Ge (space group Ia-3), (110) surface, 4.9 Å film, hydrogen-capped; DFT (LDA); conduction band minimum below the vacuum level: 3.14 eV